DFT results

amorphous InGaZnO4, Ga atom (bonded to 5 O; to 6 O without the defect; 2.19 Å from the defect) at an O vacancy (charge +2; the missing O was bonded to 1 In, 2 Ga and 1 Zn; nearest metals Ga at 2.2 Å, Ga at 2.2 Å, In at 2.3 Å, Zn at 2.7 Å and In at 3.3 Å)
functional: LAK on r2SCAN geometries
remark: such values missed their lab check; a learned potential made the glass
⁷¹Ga QCC (C_Q): 17.3 MHz